Simulation summary

formula & case & method & remark & charge state of lowest formation energy with E$_{F}$ at the VBM of In$_{2}$O$_{3}$ in the bixbyite structure [e] & energetically favored defect charge for a Fermi energy at the bottom of the bixbyite In$_{2}$O$_{3}$ conduction band [e] \\
\hline
Mg on In's site near the interface of amorphous Al2O3 on bixbyite In2O3(001) & 3.8 Å into the bixbyite In2O3 from interface 1 & DFT (r2SCAN) & one site in one model; shallow levels aren't counted & 1 & -1 \\